DFT results

## gallium zinc oxide (amorphous, 5 Ga per 1 Zn), Ga atom (neighbours O at 1.80, 1.82 and 1.83 Å; H at 1.58 Å; nearest metal Ga at 3.06 Å; 1.58 Å from the defect) at an O vacancy with one H 4.0 Å away (charge +1; as H on metal; the missing O was bonded to 3 Ga; the metals nearest to the vacant site are Ga at 1.7 Å, Ga at 2.1 Å, Ga at 2.4 Å, Ga at 3.0 Å and Ga at 3.4 Å)
r2SCAN meta-GGA results
remark: not checked against measurements; a learned potential made the glass; includes a lasting rearrangement of the glass; without the cell's charged background, about 0.2 eV higher per unit of positive charge; with the core hole its sign may differ
initial-state Ga 1s core-level binding energy shift relative to the Ga average in the defect-free film: 0.35 eV
initial-state Ga 1s core-level binding energy shift relative to the same atom in the defect-free structure: 0.25 eV

## amorphous mixed oxide of indium, gallium and zinc in the atomic proportions 1:3:6, Ga atom (bonded to 4 O; 2.43 Å from the defect) at interstitial H (charge -1; as a hydroxyl; nearest metals Zn at 2.4 Å, Ga at 2.4 Å, Ga at 2.6 Å, Ga at 2.8 Å and Zn at 3.1 Å)
r2SCAN meta-GGA results
remark: not checked against measurements; a learned potential made the glass; metals trap two of the electrons, and in HSE06 such forms are almost never as stable as charge +1; without the cell's charged background, about 0.2 eV higher per unit of positive charge; with the core hole its sign may differ
initial-state Ga 1s core-level binding energy shift relative to the Ga average in the defect-free film: 0.04 eV
initial-state Ga 1s core-level binding energy shift relative to the same atom in the defect-free structure: 0.03 eV

## gallium zinc oxide (amorphous, 2 Ga per 1 Zn), Ga atom (bonded to 4 O; 4.00 Å from the defect) at interstitial H (charge +1; as a hydroxyl; nearest metals Ga at 2.3 Å, Zn at 2.5 Å, Zn at 2.5 Å, Ga at 2.9 Å and Ga at 3.1 Å)
r2SCAN meta-GGA results
remark: not checked against measurements; a learned potential made the glass; without the cell's charged background, about 0.2 eV higher per unit of positive charge; with the core hole its sign may differ
initial-state Ga 1s core-level binding energy shift relative to the Ga average in the defect-free film: 0.16 eV
initial-state Ga 1s core-level binding energy shift relative to the same atom in the defect-free structure: 0.08 eV

## indium gallium oxide (amorphous, 1 In per 2 Ga), Ga atom (bonded to 6 O; 3.94 Å from the defect) at interstitial H (charge +1; as a hydroxyl; nearest metals Ga at 2.6 Å, Ga at 2.6 Å, Ga at 2.7 Å, Ga at 3.1 Å and In at 3.3 Å)
r2SCAN meta-GGA results
remark: not checked against measurements; a learned potential made the glass; includes a lasting rearrangement of the glass; without the cell's charged background, about 0.2 eV higher per unit of positive charge; with the core hole its sign may differ
initial-state Ga 1s core-level binding energy shift relative to the Ga average in the defect-free film: 0.18 eV
initial-state Ga 1s core-level binding energy shift relative to the same atom in the defect-free structure: 0.11 eV

## Ga<sub>2</sub>O<sub>3</sub> (amorphous), Ga atom (neighbours O at 1.82, 1.83, 1.98, 2.01 and 2.22 Å; nearest metal Ga at 2.82 Å; 2.66 Å from the defect) at an O vacancy (charge +2; the missing O was bonded to 3 Ga; nearest metals Ga at 2.4 Å, Ga at 2.7 Å, Ga at 2.8 Å, Ga at 3.0 Å and Ga at 3.0 Å)
r2SCAN meta-GGA results
remark: not checked against measurements; a learned potential made the glass; without the cell's charged background, about 0.2 eV higher per unit of positive charge; with the core hole its sign may differ
initial-state Ga 1s core-level binding energy shift relative to the Ga average in the defect-free film: 0.28 eV
initial-state Ga 1s core-level binding energy shift relative to the same atom in the defect-free structure: 0.55 eV

## indium gallium oxide (amorphous, 1 In per 5 Ga), Ga atom (bonded to 4 O; to 5 O without the defect; 3.81 Å from the defect) at an O vacancy (charge +2; the missing O was bonded to 3 Ga; nearest metals Ga at 1.9 Å, Ga at 2.2 Å, Ga at 2.8 Å, Ga at 3.0 Å and Ga at 3.3 Å)
r2SCAN meta-GGA results
remark: not checked against measurements; a learned potential made the glass; includes a lasting rearrangement of the glass; without the cell's charged background, about 0.2 eV higher per unit of positive charge; with the core hole its sign may differ
initial-state Ga 1s core-level binding energy shift relative to the Ga average in the defect-free film: 0.23 eV
initial-state Ga 1s core-level binding energy shift relative to the same atom in the defect-free structure: 0.07 eV

## gallium zinc oxide (amorphous, 1 Ga per 2 Zn), Ga atom (bonded to 4 O; 2.49 Å from the defect) at interstitial H (charge -1; as a hydroxyl; nearest metals Zn at 2.5 Å, Ga at 2.5 Å, Zn at 2.6 Å, Zn at 2.7 Å and Zn at 3.0 Å)
r2SCAN meta-GGA results
remark: not checked against measurements; a learned potential made the glass; metals trap two of the electrons, and in HSE06 such forms are almost never as stable as charge +1; includes a lasting rearrangement of the glass; without the cell's charged background, about 0.2 eV higher per unit of positive charge; with the core hole its sign may differ
initial-state Ga 1s core-level binding energy shift relative to the Ga average in the defect-free film: 0.23 eV
initial-state Ga 1s core-level binding energy shift relative to the same atom in the defect-free structure: 0.30 eV

## amorphous mixed oxide of indium, gallium and zinc in the atomic proportions 2:3:1, Ga atom (bonded to 4 O; 3.28 Å from the defect) at an O vacancy holding one H (charge +1; as H on metal; the missing O was bonded to 2 Ga and 1 Zn; nearest metals Ga at 1.7 Å, Zn at 2.2 Å, Ga at 2.2 Å, Zn at 2.8 Å and Ga at 3.2 Å)
r2SCAN meta-GGA results
remark: not checked against measurements; a learned potential made the glass; includes a lasting rearrangement of the glass; without the cell's charged background, about 0.2 eV higher per unit of positive charge; with the core hole its sign may differ
initial-state Ga 1s core-level binding energy shift relative to the Ga average in the defect-free film: 0.49 eV
initial-state Ga 1s core-level binding energy shift relative to the same atom in the defect-free structure: -0.04 eV